Ag (Fm-3m, cubic), freestanding 0.24-nm-thick (111)-oriented thin film, 1 atomic layer, 300 K, current along [10-1] by PBEsol + non-self-consistent spin-orbit coupling on rescaled r2SCAN geometries (remark: not checked against measurements) => ballistic conductance per unit width 3.09 G₀/nm, conductance per unit cross-section in the ballistic limit 1.02 ×10¹⁵ S/m², area-normalized ballistic conductance relative to bulk 1.10, conductivity ratio σ/σ_bulk assuming equal, constant relaxation times 1.17
ZnInGaO4 (R3m, rhombohedral), Se(O) defect, ordered model, (1 Ga + 3 Zn)-coordinated O site, neutral, 1e20 defects/cm³ by PBEsol (partly with r2SCAN force constants) + T-matrix and Boltzmann transport (remark: the same calculation in r2SCAN missed its lab check; the real, disordered material conducts heat much less well) => mean inverse phonon lifetime at 0.5 THz from the defect mass difference alone 0.0052 ns⁻¹, mean inverse phonon lifetime at 1 THz from the defect mass difference alone 0.091 ns⁻¹, mean inverse phonon lifetime at 1.5 THz from the defect mass difference alone 0.53 ns⁻¹, mean inverse phonon lifetime at 2 THz from the defect mass difference alone 2.7 ns⁻¹, mean inverse phonon lifetime at 3 THz from the defect mass difference alone 20 ns⁻¹, mean inverse phonon lifetime at 4 THz from the defect mass difference alone 22 ns⁻¹
ligand redistribution SiCl(CH3)3(g) + AlCl3(g) → SiCl2(CH3)2(g) + Al(CH3)Cl2(g) by ωB97X-D3(BJ) => ΔS‡(298 K, 1 bar) relative to separated reactants on the singlet surface -174.2 J/(mol K), ZPVE term in the enthalpy barrier for the singlet channel with respect to infinitely separated reactants 3.1 kJ/mol
first intermediate in the aqueous oxidation of the Si-H bond of Si(OH)F2-H by peracetic acid, 3 further explicit waters, etchant at 1 mol/L, multistep oxidation; at this point: adduct by ωB97M-V/SMD//B3LYP-D4 => WBI of the Si–H bond to the leaving group 0.83, IAO atomic charge at the Si centre 1.72 e, partial charge on the leaving hydrogen from intrinsic atomic orbital analysis -0.25 e